crystal, case, method, remark, result
clean GaAs(110) surface, "reaction As4(g) → As4* (adsorption of a growth species), 1.35 nm² cell", r2SCAN+rVV10, not checked against measurements, adsorption energy E_ad (more negative means stronger binding) -0.72 eV
atomic P on the Si-terminated C49-TiSi2(021) surface, "axes a < c < b, 1.2 P atoms/nm², most stable site", RPBE on rescaled rev-vdW-DF2 geometries, the same calculation in rev-vdW-DF2 missed its lab check on pure metals; the real surface would probably be partly covered by its own adatoms, adsorption energy of P relative to gas-phase PH3 − 3/2 H2 (negative = exothermic) -0.92 eV
atomic Cl on the Sc-terminated ScSi(010) surface, "axes c < a < b, 1.7 Cl atoms/nm², most stable site", r2SCAN+rVV10 on rescaled rev-vdW-DF2 geometries, the same calculation in rev-vdW-DF2 missed its lab check on pure metals, "adsorption energy of Cl referenced to gaseous HCl minus ½ H2, negative if exothermic -2.60 eV"
one O2 molecule on free-standing monolayer h-BN with a ten-atom hole (two fused rings) whose 8 rim atoms each carry one H, "the relaxed defect's two sides differ, and one is called the upper", HSE06-D3(BJ) on r2SCAN+rVV10 geometries, r2SCAN+rVV10 missed its lab check on the few such cases measured; the molecule can also react with the sheet, "adsorption energy E_ads (upper-face physisorbed state, negative if bound) -0.073 eV"
clean Al-adatom AlN(000-1)-(2×2) surface, "reaction AlCH3(g) → AlCH3* (adsorption of a growth species), 1.00 nm² cell", RPBE//r2SCAN+rVV10, not checked against measurements, adsorption energy E_ad (more negative means stronger binding) -3.35 eV
atomic S on the Ru(10-10) surface, "1.4 S atoms/nm², most stable site", r2SCAN+rVV10 on rescaled rev-vdW-DF2 geometries, the same calculation in rev-vdW-DF2 missed its lab check on pure metals, adsorption energy of S relative to H2S(g) − H2(g) (negative = exothermic) -2.89 eV
atomic fluorine adsorbed on the silicon-terminated (011) surface of PtSi, "axes b < a < c, 1.3 F atoms/nm², most stable site", r2SCAN+rVV10 on rescaled rev-vdW-DF2 geometries, the same calculation in rev-vdW-DF2 missed its lab check on pure metals, "adsorption energy of F referenced to gaseous HF minus ½ H2, negative if exothermic -2.04 eV"